## 4H-SiC (P63mc), In on Si's site, 4H polytype, hexagonal (h) Si site, charge -1
r²SCAN results
In displacement from the ideal lattice site: 0.01 angstrom

## alpha-alumina (R-3c), point defect In_{Al}, zero net charge
r²SCAN results
In displacement from the ideal lattice site: 0.15 angstrom